- the reaction CH2C(O)CHCCH* → CH2C(O)CHC* + CH* on Mo(110): optB88-vdW//rev-vdW-DF2 (remark: not checked against measurements) ΔE_r (each adsorbed species calculated separately) -0.26 eV
- bare Ru(0001), reaction HfCl4 → HfCl3* + Cl*, 1.01 nm² cell: rev-vdW-DF2//r2SCAN+rVV10 (remark: not checked against measurements) final-state energy with products adsorbed, relative to reactants at infinite separation -2.41 eV